DFT results

Formula  Space group  Method  Result
Cs2AgLuCl6  Fm-3m  r2SCAN+rVV10  mass per unit volume 4.33 g/cm3; E$_{compound}$ − E$_{competing}$ phases -18 meV per atom; atomization energy per atom 3.93 eV atom⁻¹
A15 trichromium silicide  -  anisotropic Eliashberg theory in PBEsol  critical temperature within the anisotropic Migdal–Eliashberg formalism 0.2 K
Ca$_{2}$SbH$_{2}$  I4/mmm  r2SCAN  volume 18.9 Å³/atom
K$_{2}$TiO$_{3}$ (potassium metatitanate)  Cmcm  HSE06  electronic contribution to the dielectric constant 2.95; lowest zone-center optical phonon frequency 46 cm-1; highest phonon frequency at Γ with the non-analytical term correction 876 cm-1